First-principles data

formula & space group & case & theory & result \\
\hline
Sr16TiSn15O48 & I4/m & - & HSE06 & net magnetization 0.00 Bohr magnetons per atom \\
TiNi2Si & P63/mmc, hexagonal & (10-13) face, NM calculation & r2SCAN & work function φ 4.29 eV \\